With DFT-LDA, we obtain for YGa2 in P6/mmm a density of states within about 0.4 eV of the Fermi energy of 0.434 states/eV per atom.